DFT results

We ran HSE06 on Rb₂PtH₆(110) surface in Fm3̄m (film 8.9 angstroms in thickness) and found that its calculated band gap Eg is 4.95 eV.
When B5P2AsSb2 in P1 is calculated with HSE06, the calculated band gap Eg is 1.57 eV.